At the r2SCAN ΔSCF level, an O atom (neighbours Ga at 1.93 Å (which has 4 O), Ga at 1.95 Å (3 O), Zn at 2.01 Å (4 O), In at 2.55 Å (6 O); 3.16 Å from the defect) at interstitial H (charge -1; as H on metal; nearest metals Ga at 1.6 Å, Ga at 1.9 Å, Zn at 3.1 Å, In at 3.1 Å and Ga at 3.4 Å) in amorphous oxide with a metal composition of In:Ga:Zn = 2:1:2 (remark: not checked against measurements; a learned potential made the glass; usually not the lowest form at this charge; includes a lasting rearrangement of the glass; without the cell's charged background, about 0.2 eV higher per unit of positive charge) shows an E_B(O 1s) − ⟨E_B(O 1s, defect-free film)⟩ of 0.86 eV.
According to BEEF-vdW on rev-vdW-DF2 geometries, an ordered monolayer of the carboxylic acid C7HF5O2 (R-COOH → RCOO* + H*, R = pentafluorophenyl, H* on a surface anion) on pristine AlN(10-10) (3.24 molecules/nm², 2 per cell) (remark: not checked against measurements) has a per-molecule reaction energy ΔE_r (from the uncoated surface and gaseous reactant, ΔE_r < 0 favorable) of -4.79 eV.